Computed values

HfTiMoNi, thin film exposing the (110) face, approximately 9 Å thick, with Fe on the outermost Ni sites / GGA-PBEsol / net magnetic moment μ: 0.19 μB/atom
cubic TiRuFeAl(110) surface [#216], 6.3-Å-thick slab / BEEF-vdW / net magnetic moment μ: 0.26 μB/atom
orthorhombic NbMo$_{4}$(010) surface [#69], 4.5-Å-thick slab / HSE06 / workfunction: 4.54 eV
rhombohedral Ba$_{2}$LaNbO$_{6}$ [#148], point defect $\mathrm{Mo_{Nb}}$, sublattice concentration 1/4 / GGA-PBEsol / net spin magnetisation per cell: 0.999 Bohr magnetons / maximum atom-resolved spin moment: 0.659 Bohr magnetons